First-principles data

NiCu4Al5 [#156]; PET-OMat-S (machine-learned potential); elastic modulus C44 16.83 GPa; Poisson's ratio (Voigt–Reuss–Hill average) 0.386; v_L (polycrystal) 5.183 km s⁻¹; transverse acoustic velocity v_T in polycrystalline form 2.236 km s⁻¹; elastic-constant Debye temperature T_D 315.5 K
V2MnPd9 [P4/mmm]; PET-OMat-S (machine-learned potential); elastic modulus C44 98.63 GPa; Poisson's ratio (Voigt–Reuss–Hill average) 0.298; v_L (polycrystal) 5.006 km s⁻¹; transverse acoustic velocity v_T in polycrystalline form 2.685 km s⁻¹; elastic-constant Debye temperature T_D 363.2 K